Formula, System, Theory, Remark, Result
melt-quenched amorphous InGaZnO4 (quench rate 270 K/ps), "O atom (bonded to 2 In, 1 Ga and 1 Zn; 3.31 Å from the defect) at an O vacancy (charge 0; the missing O was bonded to 1 In and 2 Ga; nearest metals Ga at 1.7 Å, In at 2.0 Å, Ga at 2.1 Å, Ga at 3.0 Å and Zn at 3.3 Å)", r2SCAN, not checked against measurements; a learned potential made the glass; with the core hole its sign may differ, initial-state O 1s core-level shift (CLS) from the mean O binding energy in the defect-free film 0.30 eV; change in the atom's initial-state O 1s binding energy on introducing the defect -0.06 eV
amorphous In-Ga-Zn-O (In:Ga:Zn = 4:2:3), "O atom (bonded to 4 In; 3.35 Å from the defect) at an O vacancy holding one H (charge -1; as H on metal; the missing O was bonded to 2 In and 2 Zn; nearest metals Zn at 1.8 Å, Zn at 1.9 Å, In at 2.1 Å, In at 2.5 Å and Zn at 3.6 Å)", r2SCAN, "not checked against measurements; a learned potential made the glass; it may ionize in a larger cell; metals trap two of the electrons, and in HSE06 such forms are almost never as stable as charge +1; without the cell's charged background, about 0.2 eV higher per unit of positive charge; with the core hole its sign may differ", initial-state O 1s core-level shift (CLS) from the mean O binding energy in the defect-free film 0.37 eV; change in the atom's initial-state O 1s binding energy on introducing the defect -0.04 eV
a-InZnO (In:Zn = 1:2), "O atom (bonded to 2 In and 2 Zn; 2.45 Å from the defect) at interstitial H (charge +1; as a hydroxyl; nearest metals Zn at 2.5 Å, Zn at 2.6 Å, In at 2.6 Å, In at 2.6 Å and Zn at 2.8 Å)", r2SCAN, "not checked against measurements; a learned potential made the glass; without the cell's charged background, about 0.2 eV higher per unit of positive charge; with the core hole its sign may differ", initial-state O 1s core-level shift (CLS) from the mean O binding energy in the defect-free film 0.10 eV; change in the atom's initial-state O 1s binding energy on introducing the defect 0.16 eV
amorphous In-Ga-Zn-O (In:Ga:Zn = 2:1:1), "O atom (bonded to 2 In, 1 Ga and 1 Zn; 2.89 Å from the defect) at interstitial H (charge -1; as H on metal; nearest metals Ga at 1.8 Å, In at 2.0 Å, Zn at 2.5 Å, In at 3.1 Å and Ga at 3.2 Å)", r2SCAN, "not checked against measurements; a learned potential made the glass; usually not the lowest form at this charge; without the cell's charged background, about 0.2 eV higher per unit of positive charge; with the core hole its sign may differ", initial-state O 1s core-level shift (CLS) from the mean O binding energy in the defect-free film -0.13 eV; change in the atom's initial-state O 1s binding energy on introducing the defect -0.02 eV
amorphous In-Ga oxide (In:Ga = 1:1), "O atom (bonded to 3 In and 1 Ga; to 2 In and 1 Ga without the defect; 3.09 Å from the defect) at an O vacancy holding two H (charge +2; as one H on metal and a hydroxyl; the missing O was bonded to 1 In and 2 Ga; nearest metals In at 2.0 Å, Ga at 2.2 Å, Ga at 2.2 Å, Ga at 3.2 Å and In at 3.3 Å)", r2SCAN, "not checked against measurements; a learned potential made the glass; the structure isn't a minimum in HSE06; without the cell's charged background, about 0.2 eV higher per unit of positive charge; with the core hole its sign may differ", initial-state O 1s core-level shift (CLS) from the mean O binding energy in the defect-free film 0.43 eV; change in the atom's initial-state O 1s binding energy on introducing the defect 0.55 eV
amorphous In-Ga-Zn-O (In:Ga:Zn = 4:1:1), "O atom (bonded to 4 In; 2.84 Å from the defect) at interstitial H (charge -1; as H on metal; nearest metals In at 1.9 Å, In at 2.1 Å, In at 2.9 Å, In at 3.0 Å and Zn at 3.4 Å)", r2SCAN, "not checked against measurements; a learned potential made the glass; usually not the lowest form at this charge; without the cell's charged background, about 0.2 eV higher per unit of positive charge; with the core hole its sign may differ", initial-state O 1s core-level shift (CLS) from the mean O binding energy in the defect-free film -0.03 eV; change in the atom's initial-state O 1s binding energy on introducing the defect -0.11 eV
amorphous In-Ga-Zn oxide (In:Ga:Zn = 3:1:1), "O atom (bonded to 2 In and 1 Ga; 2.94 Å from the defect) at an O vacancy (charge +2; the missing O was bonded to 4 In; nearest metals In at 2.4 Å, Ga at 2.4 Å, In at 2.6 Å, In at 2.7 Å and In at 2.7 Å)", r2SCAN, "not checked against measurements; a learned potential made the glass; the structure isn't a minimum in HSE06; without the cell's charged background, about 0.2 eV higher per unit of positive charge; with the core hole its sign may differ", initial-state O 1s core-level shift (CLS) from the mean O binding energy in the defect-free film -0.01 eV; change in the atom's initial-state O 1s binding energy on introducing the defect 0.14 eV
amorphous In-Ga-Zn-O (In:Ga:Zn = 1:3:2), "O atom (bonded to 2 Ga and 1 Zn; 2.66 Å from the defect) at an O vacancy holding one H (charge +1; as H on metal; the missing O was bonded to 2 In, 1 Ga and 1 Zn; nearest metals In at 2.1 Å, In at 2.2 Å, Ga at 2.2 Å, Zn at 2.6 Å and Zn at 3.6 Å)", r2SCAN, "not checked against measurements; a learned potential made the glass; without the cell's charged background, about 0.2 eV higher per unit of positive charge; with the core hole its sign may differ", initial-state O 1s core-level shift (CLS) from the mean O binding energy in the defect-free film 0.05 eV; change in the atom's initial-state O 1s binding energy on introducing the defect 0.37 eV
In2O3 in the amorphous phase, "O atom (neighbours In at 2.15 Å (which has 5 O), In at 2.16 Å (6 O), In at 2.31 Å (6 O), In at 2.37 Å (5 O); 2.53 Å from the defect) at interstitial H (charge -1; as H on metal; nearest metals In at 1.9 Å, In at 2.0 Å, In at 2.9 Å, In at 3.0 Å and In at 3.2 Å)", r2SCAN, "not checked against measurements; a learned potential made the glass; usually not the lowest form at this charge; without the cell's charged background, about 0.2 eV higher per unit of positive charge; with the core hole its sign may differ", initial-state O 1s core-level shift (CLS) from the mean O binding energy in the defect-free film -0.44 eV; change in the atom's initial-state O 1s binding energy on introducing the defect -0.41 eV
amorphous Ga-Zn oxide (Ga:Zn = 1:1), "O atom (bonded to 1 Ga and 3 Zn; 2.64 Å from the defect) at an O vacancy holding two H (charge 0; as two H on metals; the missing O was bonded to 2 Ga and 1 Zn; nearest metals Ga at 1.8 Å, Zn at 1.9 Å, Ga at 2.2 Å, Zn at 3.2 Å and Ga at 3.2 Å)", r2SCAN, not checked against measurements; a learned potential made the glass; with the core hole its sign may differ, initial-state O 1s core-level shift (CLS) from the mean O binding energy in the defect-free film -0.09 eV; change in the atom's initial-state O 1s binding energy on introducing the defect -0.14 eV
amorphous In-Ga-Zn oxide (In:Ga:Zn = 1:1:2), "O atom (bonded to 1 In, 1 Ga and 1 Zn; 3.86 Å from the defect) at an O vacancy holding one H (charge +1; as H on metal; the missing O was bonded to 1 In, 1 Ga and 1 Zn; nearest metals Ga at 1.6 Å, In at 2.1 Å, Zn at 2.4 Å, Zn at 3.2 Å and Zn at 3.3 Å)", r2SCAN, "not checked against measurements; a learned potential made the glass; without the cell's charged background, about 0.2 eV higher per unit of positive charge; with the core hole its sign may differ", initial-state O 1s core-level shift (CLS) from the mean O binding energy in the defect-free film -0.09 eV; change in the atom's initial-state O 1s binding energy on introducing the defect 0.07 eV
a-InZnO (In:Zn = 1:3), "O atom (bonded to 5 Zn; to 4 Zn without the defect; 3.75 Å from the defect) at interstitial H (charge -1; as a hydroxyl; nearest metals Zn at 2.2 Å, Zn at 2.4 Å, Zn at 2.4 Å, Zn at 2.4 Å and Zn at 2.4 Å)", r2SCAN, "not checked against measurements; a learned potential made the glass; it may ionize in a larger cell; metals trap two of the electrons, and in HSE06 such forms are almost never as stable as charge +1; without the cell's charged background, about 0.2 eV higher per unit of positive charge; with the core hole its sign may differ", initial-state O 1s core-level shift (CLS) from the mean O binding energy in the defect-free film -0.23 eV; change in the atom's initial-state O 1s binding energy on introducing the defect -0.08 eV
amorphous In-Ga-Zn oxide (In:Ga:Zn = 5:1:6), "O atom (bonded to 1 In and 3 Zn; 2.84 Å from the defect) at interstitial H (charge -1; as a hydroxyl; nearest metals Zn at 2.3 Å, Zn at 2.3 Å, Zn at 2.5 Å, In at 2.6 Å and Ga at 2.7 Å)", r2SCAN, "not checked against measurements; a learned potential made the glass; it may ionize in a larger cell; metals trap two of the electrons, and in HSE06 such forms are almost never as stable as charge +1; includes a lasting rearrangement of the glass; without the cell's charged background, about 0.2 eV higher per unit of positive charge; with the core hole its sign may differ", initial-state O 1s core-level shift (CLS) from the mean O binding energy in the defect-free film -0.27 eV; change in the atom's initial-state O 1s binding energy on introducing the defect -0.53 eV
amorphous In-Ga-Zn-O (In:Ga:Zn = 2:1:2), "O atom (bonded to 1 In, 1 Ga and 2 Zn; to 1 In, 1 Ga and 1 Zn without the defect; 3.52 Å from the defect) at interstitial H (charge +1; as a hydroxyl; nearest metals Ga at 2.3 Å, Ga at 2.5 Å, Zn at 2.7 Å, Ga at 3.3 Å and In at 3.3 Å)", r2SCAN, "not checked against measurements; a learned potential made the glass; includes a lasting rearrangement of the glass; without the cell's charged background, about 0.2 eV higher per unit of positive charge; with the core hole its sign may differ", initial-state O 1s core-level shift (CLS) from the mean O binding energy in the defect-free film 0.36 eV; change in the atom's initial-state O 1s binding energy on introducing the defect 0.56 eV
amorphous In-Ga-Zn-O (In:Ga:Zn = 1:2:1), "O atom (bonded to 1 In, 1 Ga and 2 Zn; 3.87 Å from the defect) at interstitial H (charge -1; as H on metal; nearest metals Ga at 1.6 Å, Zn at 2.1 Å, Ga at 2.7 Å, Ga at 3.1 Å and Ga at 3.2 Å)", r2SCAN, "not checked against measurements; a learned potential made the glass; usually not the lowest form at this charge; includes a lasting rearrangement of the glass; without the cell's charged background, about 0.2 eV higher per unit of positive charge; with the core hole its sign may differ", initial-state O 1s core-level shift (CLS) from the mean O binding energy in the defect-free film -0.17 eV; change in the atom's initial-state O 1s binding energy on introducing the defect -0.14 eV
amorphous Ga-Zn oxide (Ga:Zn = 1:5), "O atom (bonded to 4 Zn; 2.69 Å from the defect) at an O vacancy (charge +2; the missing O was bonded to 1 Ga and 3 Zn; nearest metals Zn at 2.3 Å, Zn at 2.4 Å, Ga at 2.7 Å, Zn at 2.7 Å and Zn at 3.2 Å)", r2SCAN, "not checked against measurements; a learned potential made the glass; without the cell's charged background, about 0.2 eV higher per unit of positive charge; with the core hole its sign may differ", initial-state O 1s core-level shift (CLS) from the mean O binding energy in the defect-free film 0.13 eV; change in the atom's initial-state O 1s binding energy on introducing the defect 0.36 eV
amorphous In-Ga-Zn oxide (In:Ga:Zn = 1:4:1), "O atom (neighbours Ga at 1.83 Å (which has 4 O), Ga at 1.87 Å (5 O), Ga at 2.01 Å (6 O)), defect-free, quenched sample 2", r2SCAN, not checked against measurements; a learned potential made the glass, initial-state O 1s core-level shift (CLS) from the mean O binding energy in the defect-free film -0.28 eV